the homogeneous gas-phase protolytic reaction between NbHCl4 and H2 producing NbH2Cl3 and HCl was studied in ωB97M-V//ωB97X-D3(BJ), where its Eckart transmission coefficient for the highest-energy transition state at 100 °C equals 1.1, its Eckart transmission coefficient for the highest-energy transition state at 200 °C equals 1.1, its Eckart transmission coefficient for the highest-energy transition state at 300 °C equals 1.1 and its Eckart transmission coefficient for the highest-energy transition state at 400 °C equals 1.
the gas-phase reaction CoCp2 + Si(NH2)4 → Co(NH2)Cp + Si(NH2)3(cyclo[CHCHCHCHCH]) (second reactant: a molecular model of an amino group; surface modeled: silicon nitride) was studied in ωB97M-V//ωB97X-D3(BJ) (remark: another of the model's groups binds in the highest saddle, which may lie too low), where its highest-TS Eckart tunneling factor at 100 °C (quartet path) equals 1, its highest-TS Eckart tunneling factor at 200 °C (quartet path) equals 1, its highest-TS Eckart tunneling factor at 300 °C (quartet path) equals 1 and its highest-TS Eckart tunneling factor at 400 °C (quartet path) equals 1.
Within ωB97M-V//ωB97X-D3(BJ), the gas-phase ligand exchange Nb((CH3)3CN)(N(CH3)2)3 + BCl3 → Nb((CH3)3CN)(N(CH3)2)2Cl + BCl2N(CH3)2 is found to have an Eckart transmission coefficient for the highest-energy transition state at 100 °C of 1, an Eckart transmission coefficient for the highest-energy transition state at 200 °C of 1, an Eckart transmission coefficient for the highest-energy transition state at 300 °C of 1 and an Eckart transmission coefficient for the highest-energy transition state at 400 °C of 1.
the homogeneous gas-phase protolytic reaction between WBr5 and HI producing WBr4I and HBr was studied in ωB97M-V//ωB97X-D3(BJ), where its Eckart transmission coefficient for the highest-energy transition state at 100 °C equals 1.2, its Eckart transmission coefficient for the highest-energy transition state at 200 °C equals 1.2, its Eckart transmission coefficient for the highest-energy transition state at 300 °C equals 1.1 and its Eckart transmission coefficient for the highest-energy transition state at 400 °C equals 1.1.